Simulation summary

Within vdW-DF-cx, monoclinic Ni₂InF₈ [C2/m] (remark: not the ground state) is found to have a net magnetic moment μ of 0.28 Bohr magnetons per atom. Within GGA-PBEsol, CuNiCo4 [F-43m] (remark: without LO-TO splitting) is found to have a highest Γ-point phonon frequency of 449 cm-1.